Calculated properties

Compound; Symmetry; Case; Functional; Remark; Result
Pd13Ni2; P-1; -; PBEsol; -; "mean density of states in a window of roughly ±0.4 eV centred on EF 1.577 states/eV per atom; spin polarization near the Fermi level -29.56 %; maximum atom-resolved spin moment 0.966 μ_B"
Ta3Cr; P4/mmm; (110) surface, 8.9 Å film; r²SCAN; -; workfunction 4.7 eV
TaI3Br; C2/m; -; LDA; -; calculated energy band gap 0.3 eV
Ru2CoPtAl4; Cmmm; neutral missing cobalt atom (v_Co), 32-atom cell; HISS; -; "mean density of states in a window of roughly ±0.4 eV centred on EF 0.211 states/eV per atom; spin polarization near the Fermi level -2.91 %; net spin magnetic moment per cell 3.439 μ_B; maximum atom-resolved spin moment 1.627 μ_B"
tungsten diboride; R-3m; -; r²SCAN; -; E_form -0.3 eV/atom
Zn2HfGeO6; R3; -; HSE06; -; E_form -2.2 eV/atom
murdochite-type Mg6MnO8; -; -; PBEsol; -; E_form -2.6 eV/atom
Hf3N; P6322; -; WC; -; mean density of states in a window of roughly ±0.4 eV centred on EF 0.549 states/eV per atom
BaIr2Ga9; P6/mmm; -; HSE06; -; mean density of states in a window of roughly ±0.4 eV centred on EF 0.144 states/eV per atom
cobalt distannide; I4/mcm; iron-on-cobalt substitution (Fe_Co), 1 in 8; r²SCAN; -; ΔE_sub 0.7 eV
AgGa3Al; P63mc; neutral missing gallium atom (v_Ga) (next to 3 Al and 9 Ga), 40-atom cell, from the pure elements; SevenNet-l3i5 (machine-learned potential); -; E_form 0.2 eV
Ba2Mg17; R-3m; K substituting for Ba, 1 in 4; PET-MAD-S 1.6 (machine-learned potential); -; ΔE_sub 1.3 eV
ZrGeSiN4; I212121; bismuth-on-germanium substitution (Bi_Ge), 1 in 4; vdW-DF2; doubtful; "net spin magnetic moment per cell 0.280 μ_B; maximum atom-resolved spin moment 0.052 μ_B"
RuFeSi; Cmcm; cobalt-on-iron substitution (Co_Fe), 25% Co; PBEsol+DMFT; -; "maximum PM-phase persistent d-shell moment 1.333 μ_B; highest instantaneous on-site magnetic moment of the d electrons 2.075 μ_B"
(101)-oriented tetragonal calcium tungstate surface; -; 9.5 Å film; HSE06; -; calculated energy band gap 6.0 eV
BaCuCrAs2; I-4m2; -; PBEsol; -; E_form -0.5 eV/atom